Simulation summary

intermetallic MoAl (Cmmm, #65), +4.5% uniaxial deformation along [100], cell otherwise fixed by DFT-LDA -> electronic DOS in a window of about ±0.2 eV centered on the Fermi energy 0.671 states/eV per atom
Hf2ZrGeO8 (Pmm2) by PBE+U -> calculated VBM–CBM gap 1.04 eV